We ran r²SCAN on CuFeZn (space group I4mm) and found that its mean interband ε″ (800–2500 nm) is 27.
We ran r²SCAN on Pd2Sr3 (space group R-3) and found that its E_form is -0.5 eV atom⁻¹.
When FeGaTa (space group P-62m) is calculated with r²SCAN, the magnetization M is 0.0 μB/atom.
When CoCr2GeO6 (space group R3) is calculated with r2SCAN+U, the energy above hull (E_hull) is 51 meV per atom and the calculated density is 5.62 g/cm3.
We ran HSE06 on C22H24CuN6O10 (space group P-1) and found that its computed E_gap is 4.1 eV.
We ran r²SCAN on Hf4ScZr4 (space group I4/mmm) and found that its E_form is 0.1 eV atom⁻¹.
We ran r2SCAN+rVV10 on In2Se4Zn (space group P-42m) and found that its energy above hull (E_hull) is 0.0 meV per atom, its cohesion energy is 3.28 eV atom⁻¹ and its calculated density is 5.40 g/cm3. Experiment gives In2Se4Zn (defect chalcopyrite, I-4) a density of 5.44 g/cm³.
We ran r2SCAN+rVV10 on C14H10Li2O6 (space group P21/c) and found that its effective mass of electrons is 2.90 m_e.
We ran r²SCAN on PtRh9W2 (space group P4/mmm) and found that its tungsten 5d occupation number per atom is 4.7, its barycentre of the filled part of the W 5d band referenced to the Fermi energy is -3.62 eV, its rhodium 4d occupation number per atom is 8.2, its barycentre of the filled part of the Rh 4d band referenced to the Fermi energy is -3.19 eV, its platinum 5d occupation number per atom is 8.9 and its barycentre of the filled part of the Pt 5d band referenced to the Fermi energy is -3.33 eV.
We ran r²SCAN on CrPt9Zr2 (space group P4/mmm) and found that its zirconium 4d occupation number per atom is 2.9, its barycentre of the filled part of the Zr 4d band referenced to the Fermi energy is -3.80 eV, its chromium 3d occupation number per atom is 4.8, its barycentre of the filled part of the Cr 3d band referenced to the Fermi energy is -1.72 eV, its platinum 5d occupation number per atom is 8.9 and its barycentre of the filled part of the Pt 5d band referenced to the Fermi energy is -3.59 eV.
When BiIn2Sr (space group P4/mmm) is calculated with r2SCAN+rVV10, the interband ε2 at 0.5 eV is 103, the interband ε2 at 0.75 eV is 81, the interband ε2 at 1 eV is 51, the interband ε2 at 1.25 eV is 28, the interband ε2 at 1.5 eV is 24 and the interband ε2 at 2 eV is 14.
We ran r2SCAN+rVV10 on Bi2PdSn6 (space group P-62m) and found that its minimum Pd–Sn interatomic distance is 2.84 angstrom and its minimum Sn–Bi interatomic distance is 3.21 angstrom.
We ran r²SCAN on BiGa4In (space group F-43m) and found that its indium 5s occupation number per atom is 1.4, its barycentre of the filled part of the In 5s band referenced to the Fermi energy is -4.06 eV, its indium 5p occupation number per atom is 1.5, its gallium 4s occupation number per atom is 1.3, its barycentre of the filled part of the Ga 4s band referenced to the Fermi energy is -5.20 eV and its gallium 4p occupation number per atom is 1.8.
We ran r2SCAN+rVV10 shifted to the HSE06 gap on C16H26Cl2N2O16 (space group P-1) and found that its refractive index extrapolated to infinite wavelength is 1.68, its ε_inf is 2.83, its refractive index n (λ = 589 nm) is 1.72, its zero-frequency electronic birefringence Δn(0) is 0.278, its double refraction for 589 nm light is 0.327 and its constringence is 25.
When Co4CuGaSe8 (space group F-43m) is calculated with r²SCAN, the energy above hull (E_hull) is 8 meV per atom, the cohesion energy is 3.69 eV atom⁻¹ and the calculated density is 6.50 g/cm3.
We ran r²SCAN on Ir2La4Pd (space group C2/m) and found that its CIELAB lightness L* is 70, its CIELAB a* is 6, its b* value is 2 and its CIE 1976 a,b chroma is 7.
We ran r²SCAN on Ni3SiY4 (space group Pmm2) and found that its shortest Ni–Ni distance is 2.43 angstrom, its minimum Ni–Si interatomic distance is 2.44 angstrom and its minimum Y–Ni interatomic distance is 2.89 angstrom.
When Ge2Ni4Sr (space group I4/mcm) is calculated with r²SCAN, the Ni quadrupolar coupling magnitude is 8.19 MHz, the highest nuclear quadrupole resonance frequency of nickel is 4.23 MHz, the principal EFG component Vzz at the Ge site is -6.45 ×10²¹ V/m², the quadrupole asymmetry parameter for germanium is 0.70, the Ge quadrupolar coupling magnitude is 30.6 MHz and the highest nuclear quadrupole resonance frequency of germanium is 4.89 MHz.
We ran r2SCAN shifted to the HSE06 gap on O3RhSm (space group Pnma) and found that its refractive index extrapolated to infinite wavelength is 2.62, its ε_inf is 6.89, its refractive index n (λ = 589 nm) is 2.88, its zero-frequency electronic birefringence Δn(0) is 0.128, its double refraction for 589 nm light is 0.189 and its absorption threshold for vertical transitions at α = 1 μm⁻¹ is 2.66 eV.
We ran r2SCAN+U shifted to the HSE06 gap on MnNb2O6 (space group C2/m) and found that its refractive index at 589 nm at 3° to the c axis is 2.11, its refractive index along the b axis at 589 nm is 2.11 and its n(589 nm) nearly ⊥ bc is 2.32.
When Hf3GeO8 (space group I-42m) is calculated with r²SCAN, the electron DOS effective mass is 3.2 m_e, the CB effective density of states at room temperature is 1.5e+20 cm⁻³, the E_CB2 − E_CB1 is 0.00 eV, the hole effective mass is 2.6 m_e, the DOS effective mass m*_DOS (holes) is 3.9 m_e and the effective density of states in the valence band at room temperature is 2e+20 cm⁻³.
When AuClTe2 (space group Cmcm) is calculated with r2SCAN+rVV10, the interband ε2 at 0.5 eV is 6.7, the interband ε2 at 0.75 eV is 8.0, the interband ε2 at 1 eV is 19, the interband ε2 at 1.25 eV is 19, the interband ε2 at 1.5 eV is 12 and the interband ε2 at 2 eV is 17.
We ran r²SCAN on Sc4SnC2S (space group P-6m2) and found that its computed E_gap is 0.0 eV.
When AlCaMg6 (space group Amm2) is calculated with r²SCAN, the unscreened plasma frequency is 5.15 eV, the rms band velocity at the Fermi level is 7.33 ×10⁵ m/s, the figure of merit ρ0λ is 14.3 ×10⁻¹⁶ Ω m², the lowest free-carrier plasma energy is 4.97 eV, the largest principal plasma frequency is 5.35 eV and the ρλ product along the best axis is 13.1 ×10⁻¹⁶ Ω m².
When Br8V3 (space group R-3m) is calculated with r2SCAN+U+rVV10, the average net Bader charge per V atom is 1.53 e and the average net Bader charge per Br atom is -0.57 e.
When La3Rh4Sn13 (space group Pm-3n) is calculated with r²SCAN, the reflectance dip wavelength is 430 nm and the reflectivity at the dip is 53 %.
When Cl6Li3Tl (space group R3) is calculated with HSE06, the computed Eg (direct) is 3.59 eV, the computed SOC-corrected band gap is 3.50 eV and the computed minimum direct band gap with spin-orbit coupling is 3.57 eV.
When Be2H6Zn (space group Ibam) is calculated with HSE06, the computed E_gap is 6.0 eV.
We ran r²SCAN on Ge3Pt4Sr2Ti (space group P-4m2) and found that its elastic shear modulus is 31.9 GPa, its Young's modulus is 87.6 GPa, its Poisson's ratio (μ) is 0.37, its calculated density is 10.3 g/cm3, its B is 112 GPa and its universal anisotropy index A^U is 1.6.
When H6O6Sr2Zn (space group P21/c) is calculated with r²SCAN, the mean atomic volume is 10 Å³ per atom.
We ran r²SCAN on Al2Pd8Zr (space group Immm) and found that its interband ε2 at 0.5 eV is 57, its interband ε2 at 0.75 eV is 40, its interband ε2 at 1 eV is 28, its interband ε2 at 1.25 eV is 24, its interband ε2 at 1.5 eV is 25 and its interband ε2 at 2 eV is 23.
When GdGe2Tc4 (space group Cmmm) is calculated with r²SCAN, the product of resistivity and electron mean free path along the least favourable axis is 45.4 ×10⁻¹⁶ Ω m².